Calculated properties

With Boltzmann equation in r2SCAN+U, we obtain for Ca1 Cr1 La1 O6 Ti1 in Pc, no. 7 an off-diagonal share of the phonon thermal conductivity at 600 K in an r2SCAN+U BTE calculation of 31.58 % and an average phonon linewidth-to-frequency ratio at 600 K from the Boltzmann transport equation with r2SCAN+U of 5.03 %.
Calculations on Mg3 Ni1 O4 in Pm3̄m, no. 221 with Boltzmann equation in r2SCAN+U yield an off-diagonal share of the phonon thermal conductivity at 600 K in an r2SCAN+U BTE calculation of 4.90 % and an average phonon linewidth-to-frequency ratio at 600 K from the Boltzmann transport equation with r2SCAN+U of 2.31 %.
With Boltzmann equation in r2SCAN+U, we obtain for Ruddlesden-Popper Sr₃Fe₂O₆ an off-diagonal share of the phonon thermal conductivity at 600 K in an r2SCAN+U BTE calculation of 20.89 % and an average phonon linewidth-to-frequency ratio at 600 K from the Boltzmann transport equation with r2SCAN+U of 6.54 %.